Calculated properties

HSE06 hybrid DFT run on TaRhCoCu [F-43m] finished: calculated bandgap energy = 0.00 eV